Calculations on a Zn atom (bonded to 4 O at 1.85 to 2.06 Å) in amorphous In-Ga-Zn-O (In:Ga:Zn = 2:1:3) (defect-free, quenched sample 6) with LAK on r²SCAN geometries (remark: such values missed their lab check; a learned potential made the glass) yield a ⁶⁷Zn C_Q of -28.9 MHz.
With transition-state theory on HSE06-D3(BJ)//r²SCAN+rVV10, we obtain for the etch step CF3I(g) → CF2 (near the surface, with no covalent bond to it) + F (on 1 Si) + I (on 1 C and 1 Si) (CF3I breaking its C-I bond) on bare 4H-SiC(11-20) (1.07 nm² cell) (remark: not checked against measurements) a common logarithm of the elementary-step rate constant in s⁻¹ at 25 °C, referenced to the adsorbed state of 4.8, a common logarithm of the elementary-step rate constant in s⁻¹ at 250 °C, referenced to the adsorbed state of 8.0 and a common logarithm of the elementary-step rate constant in s⁻¹ at 600 °C, referenced to the adsorbed state of 9.7.